{"formula": "lithium magnesium manganese hydride LiMg₂MnH₆", "sg": "Fm3̄m, #225", "xc": "DFT-HSE06", "calculated band gap [eV]": 3.8}